DFT results

HSE06 + Boltzmann transport with a constant mean free path run on Y2MgGe2 (No. 127), r2SCAN-optimized geometry (remark: the same calculation in r2SCAN missed its lab check) finished: Hall carrier concentration n_H at 295 K (from the magnitude of the mean R_H) = 1.56 ×10²² cm⁻³, Hall mobility μ_H at 295 K per nanometer of mean free path = 1.13 cm2/V·s
LAK + Boltzmann transport with a constant mean free path run on orthorhombic Cu2GeSe3, crystal structure from r2SCAN, cell edges a, c, b in order of increasing length (remark: the same calculation in r2SCAN missed its lab check; its Fermi surface is small, so slight doping could change this greatly; it has a gap, or nearly one, in some functional, so may be no metal; so anisotropic that a polycrystal's value can lie far from the mean) finished: Hall carrier concentration n_H at 295 K (from the magnitude of the mean R_H) = 0.0869 ×10²² cm⁻³, Hall mobility μ_H at 295 K per nanometer of mean free path = 4.22 cm2/V·s